[DFT-r2SCAN] BiTiO3 in R-3c (remark: without LO-TO splitting): highest Γ-point phonon frequency = 630 cm-1